Simulation summary

r²SCAN gives Pd5Cu (P4/mmm) an elastic constant C33 of 204.1 GPa, an elastic constant C44 of 77.42 GPa, a Poisson's ratio (Hill average) of 0.385, a longitudinal speed of sound in a polycrystal of 4.620 km/s, a transverse speed of sound in a polycrystal of 1.996 km/s and an elastic Debye temperature of 275.8 K.